Calculated properties

rhombohedral Al4C3 [R-3m], +3% biaxial strain in the (0001) plane by vdW-DF → lowest optical-branch frequency at the BZ center (negative for an imaginary mode) 172.4 cm⁻¹